First-principles data

PBEsol gives Ga2Pb (I4/mmm) a computed electronic band gap of 0.00 eV.